Simulation summary

| crystal | space group | method | volume [Å³ per atom] |
|---|---|---|---|
| ZrAuGe | P-6m2 | r²SCAN+SOC | 18.3 |
| Mg7ZnGe4 | P-43m | PET-OMAD-S (machine-learned potential) | 20.9 |
| tetragonal TiHf<sub>3</sub>CN<sub>3</sub> | P4/mmm | r²SCAN | 11.3 |
| TiPdGeSi | Pmn21 | HSE06 | 15.9 |